Computed values

rhombohedral Cd3ZnS2Te2 (R3m)
functional: DFT (r2SCAN)
lowest q = 0 optical phonon frequency ν_opt (minus sign if imaginary): 24.24 cm-1

monoclinic Ba2CN2Br2 (C2/m), (001) in-plane biaxial strain of -1%
functional: hybrid DFT (HSE06)
calculated smallest direct gap: 5.231 eV